Calculated properties

When the (100) face of InBi [P4/nmm] (slab thickness = 12.2 Å) is calculated with PBE (remark: doubtful), the density of states within about 0.2 eV of the Fermi energy is 0.475 states/eV per atom.
When GaTaO$_{4}$ [I-4m2] is calculated with MACE-MPA-0 (machine-learned potential), the atomic volume is 12.5 Å³/atom.
When Ge3Si7 [Imm2] is calculated with WC, the calculated max. energy gap near E$_{F}$ is 0.332 eV and the calculated gap between the highest occupied and lowest unoccupied levels is 0.332 eV. Experiment gives Si0.70Ge0.30 (alloy, amorphous) an optical gap of 1.5 eV (film, hydrogenated amorphous alloy).
When a neutral Se-on-Te antisite (next to 3 W) in NbWSe2Te2 [P3m1] (24-atom cell) is calculated with rev-vdW-DF2, the density of states within about 0.4 eV of the Fermi energy is 0.458 states/eV per atom.